monoclinic ordered In0.6Al0.4Sb in C2, #5, on the lattice of Ga3Al2Sb5; PBE+D3(BJ); me* 0.27 m₀
spinel cadmium thioaluminate in Fd-3m, #227; WC; me* 0.34 m₀
Sr2InNbO6 in Fm-3m; DFT (PBEsol) (remark: doubtful); me* 2.53 m₀
trigonal magnesium germanium nitride in P3m1, #156, -2% biaxial strain in the (0001) plane; DFT (PBEsol); me* 0.14 m₀
Y2Sc4InN7 in Cm, -2.25% uniaxial strain along [100]; mBJ; me* 0.42 m₀
GeSb2S2Te2, two-dimensional crystal, -0.8% biaxial strain in its plane; rVV10 (remark: doubtful); me* 0.29 m₀
Sc2Al2BN5 in R3m; DFT (PBE); me* 1.78 m₀
orthorhombic B4PAs2Sb in Pmm2, #25; PBE+D4; me* 0.30 m₀